Simulation summary

InSiS3 (C2/m, #12), electrons by HSE06 + spin-orbit coupling => Seebeck coefficient (1e+18 cm⁻³ doping, 900 K) -704 μV K⁻¹, Seebeck coefficient (1e+19 cm⁻³ doping, 900 K) -506 μV K⁻¹, Seebeck coefficient (1e+20 cm⁻³ doping, 900 K) -314 μV K⁻¹, Seebeck coefficient (1e+21 cm⁻³ doping, 900 K) -154 μV K⁻¹
Cu2RuO5 (P4mm) by r2SCAN+rVV10 (remark: without LO-TO splitting) => highest optical phonon frequency at Γ 1003 cm⁻¹
RhPS4 (P-1), electrons by HSE06 + spin-orbit coupling => peak relaxation-time-normalized power factor at 300 K 11 ×10¹⁰ W/(m K² s), peak relaxation-time-normalized power factor at 600 K 25 ×10¹⁰ W/(m K² s), peak relaxation-time-normalized power factor at 900 K 33 ×10¹⁰ W/(m K² s)
CuLaSrTe2Se (Cmcm, #63) by HSE06 => high-frequency dielectric constant ε∞ 7.43, optical index n 2.73, birefringence δ 0.074, normal-incidence reflectance below the band gap 0.215, electronic contribution to the polarizability 28.5 Å³ per formula unit